Calculated properties

Formula & System & Theory & Remark & Highest filled level relative to the wurtzite phase's (aligned at the anions) [eV] & Lowest empty level relative to the wurtzite phase's (aligned at the anions) [eV] \\
\hline
B-doped layered hexagonal Al0.67Sc0.33N (2.08% of cation sites, layers held flat) & cell and ions relaxed to zero stress, single Al31Sc16BN48 SQS cell & HSE06 on r²SCAN+rVV10 geometries & not checked against measurements & 1.08 & -0.35 \\
Cd-doped rocksalt ZnO with 16.7% of the cation sites substituted & cell and ions relaxed to zero stress, single Zn40Cd8O48 SQS cell & HSE06 on r²SCAN+rVV10 geometries & not checked against measurements & 0.22 & 0.13 \\
layered hexagonal GaN (layers constrained to be planar) co-doped with 4.17% Be on the cation sublattice and 4.17% O on the anion sublattice & cell and ions relaxed to zero stress, single Ga46Be2N46O2 SQS cell & HSE06 on r²SCAN+rVV10 geometries & not checked against measurements & 0.51 & -0.06 \\
zincblende GaN with 4.17% Sc cation substitution & cell and ions relaxed to zero stress, single Ga46Sc2N48 SQS cell & HSE06 on r²SCAN+rVV10 geometries & not checked against measurements & 0.01 & -0.18 \\